Calculated properties

pyridine iodine monochloride [P-1, #2]
functional: DFT-HSE06
computed minimum direct band gap: 2.47 eV
computed E<sub>g</sub>^SOC: 2.25 eV
computed smallest direct gap including spin–orbit coupling (SOC): 2.25 eV

Sr7Ge6 [Pnma]
functional: DFT-r2SCAN
remark: metallic, and in good metals electrons carry most of the heat
K/μ: 1.42
longitudinal sound velocity: 4.02 km/s
shear sound velocity: 2.42 km/s
mean sound speed: 2.68 km/s
Debye temperature: 256 K
minimum lattice thermal conductivity κ<sub>min</sub>: 0.51 W/m-K

Au<sub>2</sub>(SeO<sub>3</sub>)<sub>2</sub>(SeO<sub>4</sub>) [Cmc2<sub>1</sub>, #36]
functional: r²SCAN+rVV10
Au 5d orbital occupancy per atom: 8.8
occupied Au 5d band centre relative to the VBM: -3.41 eV
Se 4p orbital occupancy per atom: 1.9
occupied Se 4p band centre relative to the VBM: -5.07 eV
O 2p orbital occupancy per atom: 4.8
occupied O 2p band centre relative to the VBM: -2.92 eV

Ti<sub>2</sub>VGa [Ama2, #40]
functional: DFT-r2SCAN
E<sub>form</sub>: -0.30 eV/atom

La<sub>2</sub>Ni<sub>2</sub>O<sub>5</sub> [P4<sub>2</sub>/m, #84]
functional: r²SCAN+U
shortest Ni–O distance: 1.90 Å
shortest La–O distance: 2.35 Å

Y3ScGa12 [P4/mmm]
functional: DFT-r2SCAN
E<sub>form</sub>: -0.53 eV/atom

U<sub>2</sub>Ir<sub>2</sub>In [P4/mbm, #127]
functional: DFT-r2SCAN
ρ × λ (worst axis): 31.7 ×10⁻¹⁶ Ω m²

cesium hexafluorophosphate [R-3m, #166]
functional: DFT-r2SCAN
energy above the convex hull: 0.0 meV/atom
atomisation energy per atom: 4.21 eV/atom
density: 3.42 g/cm³

Ba3AgO [C2/m]
functional: r²SCAN+rVV10
C<sub>46</sub>: 0.9 GPa

Ti<sub>2</sub>MoGa<sub>2</sub> [P4/mbm, #127]
functional: DFT-r2SCAN
remark: elastically unstable
density: 7.02 g/cm³

Rb<sub>3</sub>KCdCl<sub>6</sub> [R-3c, #167]
functional: r²SCAN+rVV10
energy separation ΔE to the next valence band: 0.00 eV

Au<sub>5</sub>Bi [Cmmm, #65]
functional: DFT-r2SCAN
R(450 nm): 61 %
R(550 nm): 72 %
R(633 nm): 73 %
R(650 nm): 73 %